DFT results

formula, symmetry, functional, result
tetragonal Rb₂V₂OS₂, I4/mmm, r2SCAN+rVV10, volume 20 Å^3/atom
PbV3O6(PO4), Pna21, HSE06, calculated energy band gap 2.6 eV
TlSbF6, R-3, r²SCAN, crystal density 5.66 g/cm^3; energy relative to competing phases -169 meV/atom; cohesive energy per atom 3.71 eV atom⁻¹
tetragonal AgCaF₄ (silver calcium fluoride), I4/mcm, r²SCAN, crystal density 4.53 g/cm^3; energy relative to competing phases -12 meV/atom; cohesive energy per atom 4.21 eV atom⁻¹